Computed values

scalar-relativistic r²SCAN gives a two-atom system of uncharged Kr and Ta in free space (spin-polarized (unrestricted), lowest state found) a total spin squared ⟨S²⟩ at an interatomic distance of 2.4 Å of 8.76, a total spin squared ⟨S²⟩ at an interatomic distance of 2.6 Å of 3.79, a total spin squared ⟨S²⟩ at an interatomic distance of 2.8 Å of 3.79, a total spin squared ⟨S²⟩ at an interatomic distance of 3 Å of 3.80, a total spin squared ⟨S²⟩ at an interatomic distance of 3.25 Å of 3.80 and a total spin squared ⟨S²⟩ at an interatomic distance of 3.5 Å of 3.79.